Simulation summary

With HSE06-D3(BJ)//r2SCAN+rVV10, we obtain for the reaction O-[C4H12NSi]* + MoOF4 → O-MoOF3* + [C4H12NSi]F at a full inhibitor layer of bis(dimethylamino)dimethylsilane (bound by SiMe2(NMe2)2 + H* → SiC4H12N* + C2H7N; 2.1 per nm²), less one molecule per cell, on amorphous SiO2 with 4.1 OH per 100 Å² of surface (A = 1.45 nm² per cell) (remark: not checked against measurements; one patch of a glass that a learned potential made; the reference layer relaxed to a lower form; the slab has a lower form) an adsorbed-product state energy with respect to the isolated reactants of -0.98 eV and a reaction energy from the separated reactants to the separated products of -0.09 eV.